{"compound": "amorphous InGaZnO4 (cooled at 270 K/ps)", "system": "O atom (neighbours Ga at 2.06 Å (which has 5 O), Zn at 2.12 Å (4 O), In at 2.22 Å (5 O), In at 2.41 Å (4 O), In at 2.55 Å (5 O); 5.05 Å from the defect) at an O vacancy holding one H (charge 0; as H on metal; the missing O was bonded to 1 In, 1 Ga and 1 Zn; nearest metals Zn at 1.4 Å, Ga at 2.0 Å, In at 3.0 Å, In at 3.2 Å and Ga at 3.3 Å)", "method": "HSE06 on r2SCAN geometries", "remark": "not checked against measurements; a learned potential made the glass; it may ionize in a larger cell; this form is never the stable one in HSE06", "isotropic ¹⁷O hyperfine coupling [MHz]": -94.0, "principal ¹⁷O hyperfine value (smallest in size) [MHz]": -77.0, "principal ¹⁷O hyperfine value (middle in size) [MHz]": -78.0, "principal ¹⁷O hyperfine value (largest in size) [MHz]": -128}